## Al2As2Cs2O7 (Imm2), (010) surface, terminated by half a plane of Cs2O, with AlO beneath, from the bulk band edges
DFT-HSE06 results
IP: 5.03 eV

## O5PdSe2 (C2/c), Li interstitial, in equilibrium with the competing phases the host would decompose into
r2SCAN+rVV10 with HSE06 band edges results
remark: further charges may be stable
formation energy (EF = Eg/2): 1.53 eV

## intermetallic Au2HfAl (Fm-3m), (100) surface, terminated by half a plane of Au, with HfAl beneath
DFT-r2SCAN results
surface formation energy: 1.67 J/m^2

## 4H-silicon carbide, Zn substituting for C, Wyck. 2b, frac. coords. 1/3 2/3 0.44
r2SCAN with HSE06 band edges results
remark: further charges may be stable
photoluminescence linewidth at 300 K for recombination of a valence-band hole with the defect in charge state 0: 0.41 eV

## Sc4C5 (scandium carbide) (Pbam), (100) surface, Sc-terminated, with C beneath
DFT-r2SCAN results
work function Φ: 3.69 eV

## CClLaN2 (P21/m), S substituting for Cl, in equilibrium with the competing phases the host would decompose into
r2SCAN with HSE06 band edges results
formation energy (EF = Eg/2): 1.22 eV

## CaAl12O19 (P63/mmc), (10-12) surface, ending in half a plane of Al over AlO
DFT-r2SCAN results
scalar surface stress ½ Tr f (positive if tensile): -1.0 N/m

## La3YO6 (lanthanum yttrium oxide) (Ia-3), O self-interstitial
r2SCAN with HSE06 band edges results
remark: further charges may be stable
trap level Et − Ev (0/2−): 1.44 eV
trap depth Ec − Et (0/2−): 3.08 eV